Simulation summary

| Crystal | Symmetry | Case | experimental value | Theory | Remark | Valence band maximum below the vacuum level [eV] |
|---|---|---|---|---|---|---|
| Ga2InPAs2(100) surface | I-4m2, #119 | thickness t = 8.1 Å | - | DFT-PBE | - | 4.89 |
| tetragonal tungsten(VI) oxide(100) surface | P4/ncc, #130 | thickness t = 5.3 Å | - | DFT-PBEsol | - | 8.38 |
| aluminum nitride(001) surface | Fm-3m, #225 | thickness t = 6.1 Å | AlN (P63mc): ionisation energy = 9.5 eV (air-exposed epitaxial film, unchanged after sputter and anneal, synchrotron ARUPS) | DFT (LDA) | - | 5.16 |
| Na3BiO4 | I-42m | (100) surface, 5.2 Å film | - | DFT-PBE | - | 5.80 |
| Li2MgZrO4(100) surface | I-4m2, #119 | thickness t = 4.2 Å | - | r²SCAN+D3(BJ)-ATM | - | 5.52 |
| Sb2AsS2 | C2/m | (110) surface, 7.3 Å film | - | revPBE+D3(BJ) | - | 5.22 |
| Na6SiTe(11-20) surface | P-6m2, #187 | thickness t = 10.6 Å | - | DFT (LDA) | - | 2.71 |
| CaBiS2F | P4/nmm, #129 | two-dimensional crystal, 1L | - | PBE+D3(BJ) | - | 4.94 |
| BeGeAs2 | R3m | (11-20) surface, 7.6 Å film | - | PBE+rVV10L | - | 4.96 |
| Cd2SnO4 | Pbam | (010) surface, 14.9 Å film | - | HSE06@PBE | - | 7.14 |
| NaLaO2 | - | (110) film, about 8 Å thick, with Dy for the outermost La | - | DFT-r2SCAN | - | 3.10 |
| SnSSe | - | two-dimensional crystal | - | PW91 | doubtful | 6.32 |
| ordered ZnS0.5Se0.5(10-10) surface | P63mc, #186 | thickness t = 10.3 Å | - | DFT-PBE | - | 5.60 |
| HfSnS4 | Imma | (110) surface, 10.4 Å film | - | MS2 | - | 6.41 |
| ordered Cd0.5Zn0.5O(100) surface | Pmn21, #31 | thickness t = 10.2 Å | - | HSE06@PBE | - | 7.17 |
| delafossite YCuO2(11-20) surface | R-3m, #166 | thickness t = 5.3 Å | - | DFT-PBEsol | - | 3.50 |